Compound  Space group  Theory  Result  expt.
AlRhO3  R-3, no. 148  Boltzmann equation in the hybrid HSE06  relative weight of the Wigner coherence term in κ_lat at 300 K (BTE with the HSE06 hybrid functional) 0.84 %; highest-to-lowest directional ratio of lattice thermal conductivity κl at 300 K obtained by solving the BTE with HSE06 1.07; lattice thermal conductivity along the least conductive direction at 300 K (BTE, HSE06) 30.63 W/mK; mean relative phonon linewidth at 300 K (BTE, HSE06) 0.68 %; orientation-averaged phonon thermal conductivity at 300 K calculated with the HSE06 hybrid functional 32.1 W/mK  -
Gd3GaO6  Cmc21  Boltzmann equation in the hybrid HSE06  relative weight of the Wigner coherence term in κ_lat at 300 K (BTE with the HSE06 hybrid functional) 8.89 %; mean fractional phonon linewidth ⟨Γ/ω⟩ at T = 300 K from HSE06 2.2 %  -
4H-gallium mononitride  -  Boltzmann equation in the hybrid HSE06  relative weight of the Wigner coherence term in κ_lat at 300 K (BTE with the HSE06 hybrid functional) 0.07 %; highest-to-lowest directional ratio of lattice thermal conductivity κl at 300 K obtained by solving the BTE with HSE06 1.14; lattice thermal conductivity along the least conductive direction at 300 K (BTE, HSE06) 163.31 W/mK; mean relative phonon linewidth at 300 K (BTE, HSE06) 0.17 %; orientation-averaged phonon thermal conductivity at 300 K calculated with the HSE06 hybrid functional 178.7 W/mK  GaN (wurtzite, P63mc): thermal conductivity = 2.2 W/(cm K) (300 K)
Li5NbO5  C2/m  Boltzmann equation in the hybrid HSE06  relative weight of the Wigner coherence term in κ_lat at 300 K (BTE with the HSE06 hybrid functional) 23.44 %; highest-to-lowest directional ratio of lattice thermal conductivity κl at 300 K obtained by solving the BTE with HSE06 2.35; HSE06 lattice thermal conductivity along the least conductive direction at 300 K 2.30 W/mK; mean relative phonon linewidth at 300 K (BTE, HSE06) 6.80 %; HSE06-BTE ⟨κl⟩ at 300 K 3.41 W/mK  -
ordered Ga0.75Al0.25N  I-42m, no. 121  Boltzmann equation in the hybrid HSE06  relative weight of the Wigner coherence term in κ_lat at 300 K (BTE with the HSE06 hybrid functional) 0.14 %; highest-to-lowest directional ratio of lattice thermal conductivity κl at 300 K obtained by solving the BTE with HSE06 1.02; lattice thermal conductivity along the least conductive direction at 300 K (BTE, HSE06) 120.81 W/mK; mean relative phonon linewidth at 300 K (BTE, HSE06) 0.33 %; orientation-averaged phonon thermal conductivity at 300 K calculated with the HSE06 hybrid functional 122.3 W/mK  -
NdLuSc2O6  Ibca, no. 73  Boltzmann equation in the hybrid HSE06  relative weight of the Wigner coherence term in κ_lat at 300 K (BTE with the HSE06 hybrid functional) 23.00 %; highest-to-lowest directional ratio of lattice thermal conductivity κl at 300 K obtained by solving the BTE with HSE06 1.31; lattice thermal conductivity along the least conductive direction at 300 K (BTE, HSE06) 2.48 W/mK; mean relative phonon linewidth at 300 K (BTE, HSE06) 6.10 %; orientation-averaged phonon thermal conductivity at 300 K calculated with the HSE06 hybrid functional 2.89 W/mK  -
Y2(CN2)3  C2/m  Boltzmann equation in the hybrid HSE06  relative weight of the Wigner coherence term in κ_lat at 300 K (BTE with the HSE06 hybrid functional) 3.42 %; highest-to-lowest directional ratio of lattice thermal conductivity κl at 300 K obtained by solving the BTE with HSE06 1.99; lattice thermal conductivity along the least conductive direction at 300 K (BTE, HSE06) 6.26 W/mK; mean fractional phonon linewidth ⟨Γ/ω⟩ at T = 300 K from HSE06 1.5 %; orientation-averaged phonon thermal conductivity at 300 K calculated with the HSE06 hybrid functional 8.62 W/mK  -
ordered Zr0.5Ti0.5O2  P21212, no. 18  Boltzmann equation in the hybrid HSE06  relative weight of the Wigner coherence term in κ_lat at 300 K (BTE with the HSE06 hybrid functional) 20.50 %; highest-to-lowest directional ratio of lattice thermal conductivity κl at 300 K obtained by solving the BTE with HSE06 1.52; lattice thermal conductivity along the least conductive direction at 300 K (BTE, HSE06) 2.78 W/mK; mean relative phonon linewidth at 300 K (BTE, HSE06) 4.76 %; orientation-averaged phonon thermal conductivity at 300 K calculated with the HSE06 hybrid functional 3.6 W/mK  -
Cu3ScO6  Cmmm  Boltzmann equation in the hybrid HSE06  relative weight of the Wigner coherence term in κ_lat at 300 K (BTE with the HSE06 hybrid functional) 4.46 %; mean relative phonon linewidth at 300 K (BTE, HSE06) 5.47 %  -
α-Ga4GeO8  -  Boltzmann equation in the hybrid HSE06  relative weight of the Wigner coherence term in κ_lat at 300 K (BTE with the HSE06 hybrid functional) 2.58 %; highest-to-lowest directional ratio of lattice thermal conductivity κl at 300 K obtained by solving the BTE with HSE06 2.41; lattice thermal conductivity along the least conductive direction at 300 K (BTE, HSE06) 9.18 W/mK; mean fractional phonon linewidth ⟨Γ/ω⟩ at T = 300 K from HSE06 1.5 %; HSE06-BTE ⟨κl⟩ at 300 K 14.91 W/mK  -
Ag2CdO4  I41/amd, no. 141  Boltzmann equation in the hybrid HSE06  relative weight of the Wigner coherence term in κ_lat at 300 K (BTE with the HSE06 hybrid functional) 3.78 %; highest-to-lowest directional ratio of lattice thermal conductivity κl at 300 K obtained by solving the BTE with HSE06 8.97; lattice thermal conductivity along the least conductive direction at 300 K (BTE, HSE06) 2.52 W/mK; mean relative phonon linewidth at 300 K (BTE, HSE06) 1.65 %; orientation-averaged phonon thermal conductivity at 300 K calculated with the HSE06 hybrid functional 15.93 W/mK  -